Calculated properties

At the r2SCAN ΔSCF on r2SCAN+rVV10 geometries level, an N atom (bonded to 2 H and N; donating an H bond to O) of intact adsorbed N2H4 on OH-terminated m-ZrO2(-111) (4.5 bridging OH nm⁻²) (coverage 0.75 per nm²) (remark: its lab check passed, but had no case like this) shows a core-level N 1s binding energy (from the vacuum level of the adsorbate-free surface, calibrated to one measured line) of 404.97 eV. According to r2SCAN+rVV10, the reaction SiH2Cl2 → SiH2Cl* + Cl* (dissociative adsorption) on uncovered Re(0001) surface (1.05 nm² cell) has a Bader charge of the reacting Re atom at the transition state of 0.21 e, a Bader charge of the reacting Si atom at the transition state of 1.70 e and a Bader charge of the reacting Cl atom at the transition state of -0.59 e. According to PBEsol on r2SCAN+rVV10 geometries, a free-standing (001) film of 6 cation layers cut from monoclinic (P21/c) ZrO2 (2×1 cell, bare, doped with 1 Ta for Zr and 1 N for O per 54 Å² cell, dopants in the outermost cation layer) (remark: the same calculation in r2SCAN+rVV10 missed its lab check) has a segregation energy from the film's middle (negative if favorable) of -0.616 eV per Ta. According to r²SCAN, a vanadium interstitial in Nb4N3 (I4/mmm, tetragonal) (remark: not checked against measurements) has a solution energy (against bulk V) of 5.18 eV. At the PBEsol with a finer k-mesh on r2SCAN+rVV10 geometries level, a short-circuited V(110)/Hf0.5Zr0.5O2(001)/V(110) capacitor with a polar Pca2_1 film (8 cation planes thick, ordered alloy, bcc V strained to fit the film, abrupt single-domain model, polarization counted from cubic fluorite, polarized from bottom to top, with one O moved from the film's outermost layer into the electrode at the bottom interface, one per 79 Å², neutral cell) (remark: the same calculation in r2SCAN+rVV10 missed its lab check) shows an energy to move that O into the electrode of 0.75 eV. According to r²SCAN, Mn at the Ga position paired with P at the N position (MnGa–PN) in GaN (charge 0, C3v symmetry, atom: the defect's P, with 1 Mn and 3 Ga as neighbours) has an on-site force constant (stiffest axis, with all other atoms held) of 19.6 eV/Å², an on-site force constant (middle axis, with all other atoms held) of 18.6 eV/Å² and an on-site force constant (softest axis, with all other atoms held) of 18.5 eV/Å². According to r2SCAN+rVV10, an isolated Ag adatom on Pt(111) under 1.5% biaxial compressive strain (remark: this method missed its lab check on metal adatoms; the program warned about an electronic state) has an adsorption energy from the free atom (negative if bound) of -3.001 eV. At the r²SCAN level, a Ga atom (neighbours O at 1.86, 1.87 and 1.90 Å; H at 1.55 Å; nearest metal Zn at 2.96 Å; 1.55 Å from the defect) at an O vacancy holding one H (charge +1; as H on metal; the missing O was bonded to 1 In and 3 Ga; nearest metals Ga at 1.9 Å, Ga at 2.1 Å, Ga at 2.5 Å, In at 2.5 Å and Ga at 3.2 Å) in amorphous In-Ga-Zn-O (In:Ga:Zn = 1:4:1) (remark: such values missed their lab check; a learned potential made the glass; the sign means little, as η is near 1) shows a quadrupole coupling C_Q of ⁷¹Ga of 26.3 MHz and a field-gradient asymmetry η of 0.91.